Simulation summary

* amorphous HfO2 with 6.7 OH/nm², reaction O-H* + HfCp(OMe)3 → O-Hf(C5H5)(OMe)2* + MeOH (HfCp(OMe)3 = (cyclopentadienyl)trimethoxohafnium) at a full inhibitor layer of bis(dimethylamino)dimethylsilane (bound by SiMe2(NMe2)2 + H* → SiC4H12N* + C2H7N; 1.7 per nm²), surface cell area 1.19 nm², p = 10 Pa: transition-state theory on r2SCAN+rVV10 (remark: not checked against measurements; from a constrained structure, not a true saddle; includes a rearrangement of the surface; one patch of a glass that a learned potential made; the top may be a constrained point on the way into the layer; with estimated vibrations) log10 of the prefactor of the reaction from the adsorbed state in s⁻¹ (250 °C) 8.1, log10 of the rate constant of the reaction from the adsorbed state in s⁻¹ (250 °C) 0.6